DFT results

amorphous InGaZnO₄ generated with a cooling rate of 270 K/ps, O atom (of a hydroxyl; neighbours Ga at 1.88 Å (which has 4 O), In at 2.24 Å (6 O), Zn at 2.25 Å (5 O); H at 1.001 Å; 1.0 Å from the defect) at interstitial H (charge +1; as a hydroxyl; nearest metals Ga at 2.3 Å, Ga at 2.7 Å, Zn at 2.7 Å, In at 2.8 Å and Zn at 3.0 Å), spectral broadening 1 eV, measured ZnO peak used as the energy calibration standard by r2SCAN with half a core hole (remark: not checked against measurements; a learned potential made the glass) => σ_peak (O K-edge absorption, 1st of 3 peaks) 0.89 Mb, O K-edge XAS intensity at the top of peak 2 of 3 (as a cross section) 1.36 Mb, absolute height of the 3rd of 3 oxygen K-edge absorption peaks 1.31 Mb